Relaxed structures from a DFT study of the reaction O-InMe2* + N2O → O-InMe(OMe)* + N2 (oxidant's insertion; following O-H* + InMe3 → O-InMe2* + CH4; the grafted In is bonded to one O and one OH of the surface) on hydroxylated bixbyite In2O3(111), with 3.4 bridging OH per nm²

They can include metastable forms, forms that only their symmetry keeps from distorting, and reference structures, such as a clean host or a free molecule. Many lattices were held, and may come from another functional. Learned potentials proposed many of the starting structures, and made any amorphous part.

A slab (2 C, 17 H, 49 In and 78 O atoms), relaxed in r2SCAN+rVV10 with the first 49 atoms held:
146
Lattice="14.3236 0 0 -7.1618 12.4046 0 0 0 27.5" pbc="T T F"
H 4.276 0.312 6.001
H 11.913 3.546 6
H 5.291 8.563 6
H 0.086 6.326 6.257
H -1.729 9.163 6.256
H 1.632 9.319 6.257
O 4.125 0.157 6.938
O 12.12 3.493 6.937
O 5.232 8.755 6.94
O -0.043 6.332 7.211
O 1.694 9.202 7.21
O -1.659 9.272 7.21
O 3.449 5.996 7.622
O -3.696 6.416 7.621
O 0.241 12.394 7.621
O 8.838 3.029 7.812
O 5.363 3.233 7.812
O 7.277 6.14 7.812
O 10.528 0.13 7.859
O 2.008 3.218 7.858
O 8.942 9.052 7.859
In -1.904 5.331 8.169
In 3.492 8.091 8.17
In -1.595 11.385 8.169
In 3.666 1.933 8.328
In 7.031 1.986 8.265
In 10.812 2.209 8.328
In 9.084 5.096 8.264
In 5.364 5.319 8.264
In 7 8.26 8.328
In -0.003 8.269 8.389
In 1.7 5.216 8.525
In -3.497 8.32 8.525
In 1.79 11.269 8.525
In 0.347 2.245 8.673
In -5.394 10.978 8.673
In 5.04 11.583 8.672
O 1.87 0.644 8.817
O 12.826 1.298 8.816
O 6.782 10.46 8.818
O -0.257 4.351 9.133
O 3.517 10.007 9.134
O -3.268 10.448 9.133
O 5.279 0.783 9.196
O 11.002 4.181 9.196
O 5.198 7.437 9.195
O -1.653 7.294 9.305
O 1.667 7.327 9.305
O -0.021 10.185 9.306
O 7.326 2.228 10.347
O 5.446 4.938 10.337
O 8.721 5.191 10.346
O 3.471 2.351 10.535
O 7.452 8.205 10.531
O 10.541 1.832 10.557
O 1.941 4.887 10.693
O -3.902 8.277 10.703
O 1.955 11.653 10.714
O 0.296 2.028 10.849
O -5.552 11.142 10.844
O 5.266 11.646 10.853
In 2.045 0.871 11.191
In 5.387 1.31 11.195
In 12.546 1.349 11.168
In 10.497 4.036 11.217
In 5.564 7.078 11.221
In 6.896 10.179 11.187
In 0 4.148 11.317
In -3.579 10.336 11.327
In 3.578 10.331 11.327
In 7.158 4.119 11.383
In 0.264 10.482 11.447
In 3.812 4.229 11.485
In 1.781 6.932 11.462
In 8.904 6.979 11.485
In -2.06 7.388 11.468
In 8.769 1.184 11.55
O -0.291 6.261 11.786
O 1.857 9.033 11.79
O -1.591 9.537 11.803
O -1.929 3.402 11.944
O 5.196 9.044 11.981
O -3.267 12.392 11.973
O 6.85 0.052 12.106
O 3.758 6.434 12.144
O 10.838 5.917 12.151
O 5.598 3.034 12.412
O 8.887 3.265 12.416
O 6.99 6.017 12.398
O 1.616 0.972 13.338
O 12.672 0.972 13.295
O 7.257 10.458 13.297
O 0.271 3.962 13.495
O 3.311 4.084 13.49
O 9.026 7.465 13.493
O -3.878 10.184 13.497
O 3.555 10.674 13.483
O 9.06 0.747 13.661
O 1.486 7.002 13.825
O -1.861 7.62 13.815
O 0.364 10.264 13.932
In -0.339 6.039 13.983
In 2.103 9.102 13.972
In -1.784 9.677 13.995
In -1.676 3.073 14.118
In -3.741 12.341 14.139
In 7.125 0.075 14.233
In 5.383 9.473 14.173
In 7.137 12.365 14.272
In 3.49 6.078 14.356
In 10.654 6.335 14.358
In 10.959 0.175 14.453
In 1.869 2.935 14.5
In 8.95 2.952 14.506
In 5.188 3.193 14.486
In 7.272 6.292 14.481
In 8.755 9.286 14.488
O -1.993 5.068 14.819
O 3.789 8.163 14.795
O -1.856 11.613 14.823
O 7.009 2.13 14.941
O 8.943 5.041 14.934
O 5.453 5.25 14.936
O 10.894 2.301 15.013
O 3.652 1.841 15.075
O 6.92 8.293 15.083
O 5.544 11.378 15.343
O 0.01 1.961 15.419
O -5.454 11.398 15.438
O 2.151 4.808 15.716
O -4.07 8.131 15.716
H -0.158 1.949 16.37
H -5.39 11.516 16.393
O 2.981 11.996 16.393
H 2.294 4.798 16.667
H -4.179 7.997 16.663
H 9.786 0.381 16.816
H 4.649 8.63 17.147
In 4.845 11.33 17.379
H 12.415 1.601 17.57
C 4.49 9.304 17.992
H -0.429 0.77 18.153
C 12.799 0.777 18.181
H 3.451 9.22 18.318
H 5.145 9.016 18.816
H 12.5 0.949 19.216

A slab (2 C, 17 H, 49 In and 78 O atoms), relaxed in r2SCAN+rVV10 with the first 49 atoms held:
146
Lattice="14.3236 0 0 -7.1618 12.4046 0 0 0 27.5" pbc="T T F"
H 4.276 0.312 6.001
H 11.913 3.546 6
H 5.291 8.563 6
H 0.086 6.326 6.257
H -1.729 9.163 6.256
H 1.632 9.319 6.257
O 4.125 0.157 6.938
O 12.12 3.493 6.937
O 5.232 8.755 6.94
O -0.043 6.332 7.211
O 1.694 9.202 7.21
O -1.659 9.272 7.21
O 3.449 5.996 7.622
O -3.696 6.416 7.621
O 0.241 12.394 7.621
O 8.838 3.029 7.812
O 5.363 3.233 7.812
O 7.277 6.14 7.812
O 10.528 0.13 7.859
O 2.008 3.218 7.858
O 8.942 9.052 7.859
In -1.904 5.331 8.169
In 3.492 8.091 8.17
In -1.595 11.385 8.169
In 3.666 1.933 8.328
In 7.031 1.986 8.265
In 10.812 2.209 8.328
In 9.084 5.096 8.264
In 5.364 5.319 8.264
In 7 8.26 8.328
In -0.003 8.269 8.389
In 1.7 5.216 8.525
In -3.497 8.32 8.525
In 1.79 11.269 8.525
In 0.347 2.245 8.673
In -5.394 10.978 8.673
In 5.04 11.583 8.672
O 1.87 0.644 8.817
O 12.826 1.298 8.816
O 6.782 10.46 8.818
O -0.257 4.351 9.133
O 3.517 10.007 9.134
O -3.268 10.448 9.133
O 5.279 0.783 9.196
O 11.002 4.181 9.196
O 5.198 7.437 9.195
O -1.653 7.294 9.305
O 1.667 7.327 9.305
O -0.021 10.185 9.306
O 7.326 2.227 10.347
O 5.446 4.938 10.336
O 8.72 5.19 10.346
O 3.472 2.351 10.534
O 7.452 8.205 10.53
O 10.541 1.832 10.556
O 1.941 4.887 10.693
O -3.903 8.277 10.702
O 1.956 11.652 10.715
O 0.296 2.028 10.848
O -5.551 11.142 10.843
O 5.266 11.646 10.853
In 2.046 0.87 11.189
In 5.388 1.309 11.194
In 12.546 1.35 11.167
In 10.496 4.035 11.216
In 5.564 7.079 11.221
In 6.897 10.179 11.186
In -0.001 4.148 11.317
In -3.579 10.336 11.326
In 3.579 10.331 11.329
In 7.158 4.118 11.383
In 0.264 10.482 11.447
In 3.812 4.228 11.484
In 1.781 6.932 11.46
In 8.903 6.978 11.484
In -2.061 7.387 11.467
In 8.77 1.183 11.552
O -0.291 6.262 11.785
O 1.858 9.033 11.79
O -1.591 9.538 11.803
O -1.929 3.402 11.943
O 5.195 9.044 11.983
O -3.266 12.392 11.973
O 6.852 0.053 12.107
O 3.758 6.434 12.144
O 10.838 5.917 12.151
O 5.597 3.035 12.411
O 8.887 3.264 12.416
O 6.989 6.017 12.397
O 1.618 0.973 13.335
O 12.672 0.973 13.293
O 7.259 10.457 13.294
O 0.271 3.963 13.494
O 3.31 4.084 13.489
O 9.026 7.466 13.49
O -3.877 10.184 13.496
O 3.555 10.673 13.487
O 9.062 0.746 13.664
O 1.486 7.001 13.824
O -1.862 7.621 13.815
O 0.365 10.264 13.931
In -0.339 6.04 13.982
In 2.102 9.1 13.969
In -1.784 9.678 13.993
In -1.677 3.075 14.118
In -3.739 12.341 14.138
In 7.126 0.076 14.234
In 5.384 9.472 14.177
In 7.14 12.365 14.265
In 3.49 6.077 14.356
In 10.654 6.337 14.358
In 10.963 0.176 14.456
In 1.868 2.935 14.499
In 8.949 2.953 14.506
In 5.187 3.192 14.485
In 7.271 6.294 14.48
In 8.756 9.286 14.486
O -1.994 5.07 14.819
O 3.787 8.162 14.796
O -1.855 11.614 14.823
O 7.008 2.131 14.939
O 8.942 5.043 14.931
O 5.452 5.25 14.931
O 10.894 2.305 15.012
O 3.652 1.841 15.074
O 6.921 8.294 15.085
O 5.552 11.382 15.339
O 0.011 1.961 15.416
O -5.452 11.399 15.436
O 2.151 4.806 15.715
O -4.075 8.133 15.719
H -0.156 1.945 16.368
H -5.39 11.516 16.391
O 3.014 12.028 16.417
H 2.288 4.797 16.668
H -4.211 7.988 16.661
H 9.845 0.431 16.827
H 4.212 8.748 17.113
In 4.883 11.354 17.385
H 12.458 1.627 17.63
C 4.579 9.313 17.973
H -0.364 0.777 18.119
C 12.867 0.785 18.198
H 5.517 8.869 18.309
H 3.85 9.262 18.784
H 12.618 0.928 19.251

A slab (2 C, 17 H, 49 In and 79 O atoms), relaxed in r2SCAN+rVV10 with the first 49 atoms held:
147
Lattice="14.3236 0 0 -7.1618 12.4046 0 0 0 27.5" pbc="T T F"
H 4.276 0.312 6.001
H 11.913 3.546 6
H 5.291 8.563 6
H 0.086 6.326 6.257
H -1.729 9.163 6.256
H 1.632 9.319 6.257
O 4.125 0.157 6.938
O 12.12 3.493 6.937
O 5.232 8.755 6.94
O -0.043 6.332 7.211
O 1.694 9.202 7.21
O -1.659 9.272 7.21
O 3.449 5.996 7.622
O -3.696 6.416 7.621
O 0.241 12.394 7.621
O 8.838 3.029 7.812
O 5.363 3.233 7.812
O 7.277 6.14 7.812
O 10.528 0.13 7.859
O 2.008 3.218 7.858
O 8.942 9.052 7.859
In -1.904 5.331 8.169
In 3.492 8.091 8.17
In -1.595 11.385 8.169
In 3.666 1.933 8.328
In 7.031 1.986 8.265
In 10.812 2.209 8.328
In 9.084 5.096 8.264
In 5.364 5.319 8.264
In 7 8.26 8.328
In -0.003 8.269 8.389
In 1.7 5.216 8.525
In -3.497 8.32 8.525
In 1.79 11.269 8.525
In 0.347 2.245 8.673
In -5.394 10.978 8.673
In 5.04 11.583 8.672
O 1.87 0.644 8.817
O 12.826 1.298 8.816
O 6.782 10.46 8.818
O -0.257 4.351 9.133
O 3.517 10.007 9.134
O -3.268 10.448 9.133
O 5.279 0.783 9.196
O 11.002 4.181 9.196
O 5.198 7.437 9.195
O -1.653 7.294 9.305
O 1.667 7.327 9.305
O -0.021 10.185 9.306
O 7.323 2.228 10.348
O 5.44 4.939 10.339
O 8.721 5.19 10.348
O 3.475 2.355 10.531
O 7.449 8.204 10.532
O 10.536 1.834 10.555
O 1.942 4.888 10.694
O -3.902 8.276 10.702
O 1.957 11.654 10.718
O 0.296 2.027 10.845
O -5.55 11.141 10.841
O 5.263 11.643 10.849
In 2.053 0.873 11.18
In 5.388 1.313 11.193
In 12.544 1.354 11.156
In 10.501 4.034 11.22
In 5.561 7.075 11.221
In 6.896 10.179 11.183
In 0.002 4.146 11.321
In -3.578 10.335 11.326
In 3.578 10.333 11.33
In 7.155 4.12 11.381
In 0.264 10.483 11.446
In 3.807 4.227 11.497
In 1.781 6.931 11.461
In 8.903 6.979 11.487
In -2.06 7.386 11.469
In 8.767 1.184 11.554
O -0.289 6.263 11.785
O 1.858 9.036 11.793
O -1.587 9.537 11.804
O -1.925 3.401 11.952
O 5.19 9.043 11.983
O -3.257 12.388 11.966
O 6.854 0.054 12.106
O 10.836 5.917 12.152
O 3.756 6.435 12.154
O 5.593 3.038 12.413
O 8.883 3.26 12.413
O 6.989 6.019 12.398
O 1.64 0.981 13.312
O 12.651 0.956 13.268
O 7.255 10.459 13.289
O 0.28 3.972 13.494
O 3.299 4.081 13.504
O 9.024 7.469 13.495
O -3.877 10.185 13.493
O 3.555 10.675 13.5
O 9.053 0.738 13.675
O 1.485 7.003 13.827
O -1.862 7.62 13.814
O 0.365 10.265 13.945
In -0.34 6.037 13.984
In 2.099 9.095 13.971
In -1.785 9.677 13.995
In -1.651 3.063 14.137
In -3.74 12.344 14.133
In 7.111 0.082 14.233
In 5.384 9.462 14.168
In 7.153 12.389 14.226
In 10.964 0.19 14.431
In 3.485 6.078 14.366
In 10.656 6.336 14.359
In 1.851 2.928 14.532
In 8.939 2.962 14.502
In 5.174 3.197 14.488
In 7.27 6.297 14.48
In 8.757 9.293 14.489
O -1.994 5.068 14.822
O 3.783 8.17 14.819
O -1.86 11.612 14.825
O 7 2.137 14.934
O 8.939 5.047 14.934
O 5.45 5.257 14.935
O 10.886 2.318 14.993
O 3.648 1.839 15.082
O 6.921 8.299 15.091
O 5.573 11.374 15.318
O -0.019 1.938 15.374
O -5.456 11.407 15.422
O 2.143 4.812 15.724
O -4.069 8.137 15.715
H -0.336 1.681 16.299
H -5.409 11.563 16.373
O 3.181 12.228 16.521
H 2.249 4.806 16.68
H -4.188 8.006 16.661
H 10.077 0.697 16.837
In 5.083 11.617 17.327
O 13.223 1.03 17.568
H 11.766 2.532 17.559
H 5.398 9.085 18.14
C 12.538 2.095 18.21
H -1.072 2.888 18.462
C 5.136 9.984 18.702
H 12.063 1.773 19.149
H 4.153 9.855 19.155
H 5.877 10.164 19.479

A slab (2 C, 17 H, 49 In and 79 O atoms), relaxed in r2SCAN+rVV10 with the first 49 atoms held:
147
Lattice="14.3236 0 0 -7.1618 12.4046 0 0 0 27.5" pbc="T T F"
H 4.276 0.312 6.001
H 11.913 3.546 6
H 5.291 8.563 6
H 0.086 6.326 6.257
H -1.729 9.163 6.256
H 1.632 9.319 6.257
O 4.125 0.157 6.938
O 12.12 3.493 6.937
O 5.232 8.755 6.94
O -0.043 6.332 7.211
O 1.694 9.202 7.21
O -1.659 9.272 7.21
O 3.449 5.996 7.622
O -3.696 6.416 7.621
O 0.241 12.394 7.621
O 8.838 3.029 7.812
O 5.363 3.233 7.812
O 7.277 6.14 7.812
O 10.528 0.13 7.859
O 2.008 3.218 7.858
O 8.942 9.052 7.859
In -1.904 5.331 8.169
In 3.492 8.091 8.17
In -1.595 11.385 8.169
In 3.666 1.933 8.328
In 7.031 1.986 8.265
In 10.812 2.209 8.328
In 9.084 5.096 8.264
In 5.364 5.319 8.264
In 7 8.26 8.328
In -0.003 8.269 8.389
In 1.7 5.216 8.525
In -3.497 8.32 8.525
In 1.79 11.269 8.525
In 0.347 2.245 8.673
In -5.394 10.978 8.673
In 5.04 11.583 8.672
O 1.87 0.644 8.817
O 12.826 1.298 8.816
O 6.782 10.46 8.818
O -0.257 4.351 9.133
O 3.517 10.007 9.134
O -3.268 10.448 9.133
O 5.279 0.783 9.196
O 11.002 4.181 9.196
O 5.198 7.437 9.195
O -1.653 7.294 9.305
O 1.667 7.327 9.305
O -0.021 10.185 9.306
O 7.325 2.227 10.348
O 5.441 4.939 10.338
O 8.721 5.189 10.348
O 3.476 2.355 10.53
O 7.449 8.203 10.531
O 10.537 1.833 10.557
O 1.941 4.887 10.694
O -3.902 8.277 10.703
O 1.956 11.655 10.718
O 0.296 2.027 10.846
O -5.549 11.142 10.84
O 5.263 11.643 10.85
In 2.054 0.873 11.18
In 5.39 1.312 11.194
In 12.544 1.354 11.161
In 10.501 4.034 11.221
In 5.562 7.074 11.219
In 6.897 10.178 11.18
In 0 4.145 11.322
In -3.578 10.337 11.327
In 3.576 10.335 11.33
In 7.156 4.119 11.382
In 0.262 10.484 11.447
In 3.807 4.227 11.494
In 1.781 6.931 11.46
In 8.903 6.979 11.486
In -2.06 7.388 11.469
In 8.769 1.184 11.559
O -0.29 6.263 11.784
O 1.857 9.036 11.791
O -1.589 9.539 11.805
O -1.926 3.4 11.954
O 5.188 9.042 11.979
O -3.255 12.389 11.968
O 6.856 0.056 12.11
O 10.835 5.918 12.151
O 3.757 6.436 12.151
O 5.592 3.039 12.412
O 8.884 3.258 12.415
O 6.989 6.018 12.398
O 1.642 0.982 13.31
O 12.655 0.956 13.275
O 7.261 10.453 13.282
O 0.278 3.972 13.496
O 3.299 4.081 13.5
O 9.024 7.47 13.493
O -3.878 10.188 13.497
O 3.55 10.676 13.502
O 9.057 0.735 13.685
O 1.485 7.002 13.824
O -1.863 7.623 13.811
O 0.364 10.265 13.948
In -0.341 6.04 13.982
In 2.098 9.093 13.968
In -1.787 9.679 13.997
In -1.653 3.067 14.143
In -3.74 12.346 14.137
In 7.112 0.084 14.237
In 5.385 9.454 14.158
In 7.158 12.383 14.225
In 10.971 0.189 14.439
In 3.485 6.078 14.363
In 10.655 6.337 14.358
In 1.852 2.929 14.527
In 8.939 2.961 14.506
In 5.173 3.198 14.487
In 7.27 6.296 14.48
In 8.756 9.293 14.489
O -1.994 5.074 14.821
O 3.783 8.169 14.816
O -1.859 11.614 14.827
O 6.998 2.14 14.93
O 8.938 5.048 14.933
O 5.449 5.257 14.934
O 10.886 2.325 14.993
O 3.647 1.842 15.084
O 6.92 8.297 15.091
O 5.577 11.353 15.302
O -0.016 1.942 15.375
O -5.463 11.412 15.421
O 2.15 4.814 15.722
O -4.07 8.139 15.714
H -0.265 1.659 16.306
H -5.467 11.59 16.37
O 3.286 12.339 16.57
H 2.267 4.81 16.677
H -4.188 8.008 16.661
H 10.344 0.864 16.82
In 5.129 11.523 17.321
O 13.524 0.767 17.589
H 5.18 8.965 18.1
C 5.015 9.876 18.677
H 0.166 2.107 18.817
C -0.63 1.353 18.863
H 4.026 9.845 19.134
H 12.78 1.857 19.212
H 5.775 9.963 19.453
H -0.341 0.615 19.625

A slab (2 C, 17 H, 49 In and 79 O atoms), relaxed in r2SCAN+rVV10 with the first 49 atoms held:
147
Lattice="14.3236 0 0 -7.1618 12.4046 0 0 0 27.5" pbc="T T F"
H 4.276 0.312 6.001
H 11.913 3.546 6
H 5.291 8.563 6
H 0.086 6.326 6.257
H -1.729 9.163 6.256
H 1.632 9.319 6.257
O 4.125 0.157 6.938
O 12.12 3.493 6.937
O 5.232 8.755 6.94
O -0.043 6.332 7.211
O 1.694 9.202 7.21
O -1.659 9.272 7.21
O 3.449 5.996 7.622
O -3.696 6.416 7.621
O 0.241 12.394 7.621
O 8.838 3.029 7.812
O 5.363 3.233 7.812
O 7.277 6.14 7.812
O 10.528 0.13 7.859
O 2.008 3.218 7.858
O 8.942 9.052 7.859
In -1.904 5.331 8.169
In 3.492 8.091 8.17
In -1.595 11.385 8.169
In 3.666 1.933 8.328
In 7.031 1.986 8.265
In 10.812 2.209 8.328
In 9.084 5.096 8.264
In 5.364 5.319 8.264
In 7 8.26 8.328
In -0.003 8.269 8.389
In 1.7 5.216 8.525
In -3.497 8.32 8.525
In 1.79 11.269 8.525
In 0.347 2.245 8.673
In -5.394 10.978 8.673
In 5.04 11.583 8.672
O 1.87 0.644 8.817
O 12.826 1.298 8.816
O 6.782 10.46 8.818
O -0.257 4.351 9.133
O 3.517 10.007 9.134
O -3.268 10.448 9.133
O 5.279 0.783 9.196
O 11.002 4.181 9.196
O 5.198 7.437 9.195
O -1.653 7.294 9.305
O 1.667 7.327 9.305
O -0.021 10.185 9.306
O 7.325 2.227 10.348
O 5.441 4.939 10.338
O 8.721 5.189 10.348
O 3.476 2.355 10.53
O 7.449 8.202 10.531
O 10.537 1.833 10.557
O 1.941 4.887 10.694
O -3.902 8.277 10.703
O 1.956 11.654 10.719
O 0.296 2.027 10.846
O -5.549 11.142 10.84
O 5.263 11.644 10.851
In 2.055 0.873 11.179
In 5.39 1.312 11.193
In 12.544 1.354 11.161
In 10.501 4.034 11.221
In 5.562 7.073 11.22
In 6.897 10.178 11.179
In 0 4.146 11.321
In -3.578 10.337 11.327
In 3.576 10.335 11.33
In 7.155 4.119 11.382
In 0.263 10.484 11.447
In 3.807 4.227 11.494
In 1.781 6.931 11.46
In 8.903 6.979 11.486
In -2.061 7.387 11.469
In 8.769 1.184 11.559
O -0.29 6.263 11.785
O 1.857 9.035 11.792
O -1.589 9.539 11.805
O -1.926 3.4 11.953
O 5.187 9.042 11.979
O -3.255 12.389 11.968
O 6.856 0.057 12.11
O 10.835 5.917 12.152
O 3.757 6.435 12.152
O 5.591 3.039 12.412
O 8.883 3.259 12.415
O 6.989 6.017 12.399
O 1.643 0.982 13.309
O 12.657 0.957 13.276
O 7.261 10.452 13.28
O 0.278 3.971 13.495
O 3.3 4.081 13.501
O 9.025 7.469 13.494
O -3.878 10.188 13.497
O 3.55 10.676 13.503
O 9.057 0.734 13.686
O 1.486 7.002 13.825
O -1.862 7.623 13.812
O 0.365 10.265 13.946
In -0.341 6.039 13.983
In 2.098 9.093 13.968
In -1.786 9.679 13.997
In -1.652 3.068 14.142
In -3.739 12.345 14.138
In 7.111 0.085 14.237
In 5.386 9.454 14.158
In 7.16 12.382 14.225
In 10.972 0.19 14.439
In 3.485 6.077 14.365
In 10.655 6.337 14.36
In 1.852 2.928 14.526
In 8.939 2.962 14.506
In 5.172 3.198 14.487
In 7.271 6.296 14.481
In 8.756 9.293 14.489
O -1.993 5.074 14.822
O 3.783 8.169 14.818
O -1.859 11.614 14.827
O 6.998 2.141 14.93
O 8.939 5.048 14.934
O 5.449 5.256 14.933
O 10.887 2.329 14.988
O 3.647 1.841 15.085
O 6.921 8.297 15.091
O 5.578 11.353 15.301
O -0.012 1.942 15.376
O -5.464 11.412 15.421
O 2.15 4.811 15.723
O -4.071 8.138 15.715
H -0.239 1.658 16.311
H -5.48 11.593 16.369
O 3.308 12.368 16.577
H 2.255 4.81 16.679
H -4.187 8.009 16.662
H 10.378 0.898 16.811
In 5.143 11.529 17.323
O 13.597 0.726 17.599
H 4.936 8.971 18.085
C 4.97 9.886 18.677
C -0.449 1.239 18.887
H 0.508 1.777 18.874
H 13.101 1.943 19.223
H 4.051 9.983 19.255
H 5.825 9.852 19.352
H 13.957 0.444 19.643

A slab (2 C, 17 H, 49 In and 79 O atoms), relaxed in r2SCAN+rVV10 with the first 49 atoms held:
147
Lattice="14.3236 0 0 -7.1618 12.4046 0 0 0 27.5" pbc="T T F"
H 4.276 0.312 6.001
H 11.913 3.546 6
H 5.291 8.563 6
H 0.086 6.326 6.257
H -1.729 9.163 6.256
H 1.632 9.319 6.257
O 4.125 0.157 6.938
O 12.12 3.493 6.937
O 5.232 8.755 6.94
O -0.043 6.332 7.211
O 1.694 9.202 7.21
O -1.659 9.272 7.21
O 3.449 5.996 7.622
O -3.696 6.416 7.621
O 0.241 12.394 7.621
O 8.838 3.029 7.812
O 5.363 3.233 7.812
O 7.277 6.14 7.812
O 10.528 0.13 7.859
O 2.008 3.218 7.858
O 8.942 9.052 7.859
In -1.904 5.331 8.169
In 3.492 8.091 8.17
In -1.595 11.385 8.169
In 3.666 1.933 8.328
In 7.031 1.986 8.265
In 10.812 2.209 8.328
In 9.084 5.096 8.264
In 5.364 5.319 8.264
In 7 8.26 8.328
In -0.003 8.269 8.389
In 1.7 5.216 8.525
In -3.497 8.32 8.525
In 1.79 11.269 8.525
In 0.347 2.245 8.673
In -5.394 10.978 8.673
In 5.04 11.583 8.672
O 1.87 0.644 8.817
O 12.826 1.298 8.816
O 6.782 10.46 8.818
O -0.257 4.351 9.133
O 3.517 10.007 9.134
O -3.268 10.448 9.133
O 5.279 0.783 9.196
O 11.002 4.181 9.196
O 5.198 7.437 9.195
O -1.653 7.294 9.305
O 1.667 7.327 9.305
O -0.021 10.185 9.306
O 7.324 2.228 10.348
O 5.441 4.939 10.339
O 8.721 5.19 10.348
O 3.475 2.355 10.531
O 7.45 8.204 10.532
O 10.537 1.834 10.555
O 1.942 4.888 10.693
O -3.902 8.276 10.702
O 1.957 11.654 10.718
O 0.296 2.028 10.846
O -5.55 11.141 10.841
O 5.263 11.643 10.849
In 2.053 0.873 11.18
In 5.389 1.312 11.193
In 12.544 1.354 11.156
In 10.501 4.034 11.22
In 5.561 7.075 11.221
In 6.896 10.178 11.183
In 0.001 4.147 11.321
In -3.578 10.335 11.326
In 3.578 10.333 11.33
In 7.155 4.12 11.381
In 0.264 10.483 11.447
In 3.807 4.227 11.495
In 1.781 6.932 11.461
In 8.903 6.979 11.486
In -2.06 7.387 11.469
In 8.768 1.184 11.554
O -0.289 6.264 11.785
O 1.859 9.036 11.793
O -1.587 9.537 11.804
O -1.925 3.401 11.952
O 5.19 9.043 11.983
O -3.257 12.388 11.966
O 6.854 0.054 12.107
O 10.836 5.918 12.152
O 3.757 6.435 12.152
O 5.593 3.037 12.413
O 8.884 3.261 12.414
O 6.989 6.018 12.398
O 1.641 0.981 13.311
O 12.651 0.956 13.268
O 7.256 10.458 13.289
O 0.28 3.973 13.493
O 3.3 4.08 13.501
O 9.024 7.468 13.494
O -3.877 10.185 13.494
O 3.556 10.675 13.501
O 9.053 0.738 13.675
O 1.486 7.003 13.826
O -1.862 7.621 13.814
O 0.365 10.265 13.944
In -0.34 6.038 13.984
In 2.1 9.095 13.971
In -1.785 9.678 13.995
In -1.651 3.064 14.137
In -3.74 12.345 14.134
In 7.111 0.082 14.234
In 5.384 9.461 14.169
In 7.153 12.389 14.225
In 10.964 0.191 14.43
In 3.485 6.078 14.364
In 10.656 6.335 14.358
In 1.851 2.929 14.53
In 8.939 2.962 14.503
In 5.174 3.196 14.487
In 7.271 6.297 14.48
In 8.757 9.293 14.489
O -1.993 5.069 14.822
O 3.785 8.169 14.818
O -1.859 11.613 14.826
O 7.001 2.137 14.935
O 8.94 5.047 14.936
O 5.451 5.255 14.932
O 10.886 2.318 14.993
O 3.648 1.839 15.082
O 6.922 8.299 15.092
O 5.574 11.374 15.318
O -0.017 1.939 15.37
O -5.456 11.409 15.422
O 2.147 4.813 15.723
O -4.071 8.137 15.715
H -0.336 1.681 16.295
H -5.409 11.567 16.373
O 3.181 12.231 16.521
H 2.263 4.807 16.678
H -4.193 8.004 16.661
H 10.08 0.702 16.833
In 5.083 11.621 17.327
O 13.221 1.037 17.56
H 11.732 2.508 17.555
C 12.538 2.108 18.19
H 5.424 9.101 18.165
H -1.08 2.925 18.384
C 5.134 9.999 18.713
H 4.142 9.857 19.142
H 12.108 1.81 19.158
H 5.852 10.198 19.507
